Computed values

Task: estimate the PBE+D3(BJ) result for Sn2S3Se (Cm, no. 8) (remark: doubtful).
Answer: hole effective mass (harmonic mean over directions) 0.894 m_e